| crystal | case | functional | mean q_B(La) [e] | mean q_B(Hf) [e] | mean q_B(P) [e] | mean q_B(O) [e] |
|---|---|---|---|---|---|---|
| monoclinic HfO2, space group P21/c, with La on 6.25% and P on 6.25% of cation sites | unstressed, disorder represented by a single Hf28La2P2O64 quasirandom cell | r2SCAN+rVV10 | 2.15 | 2.72 | 3.86 | -1.38 |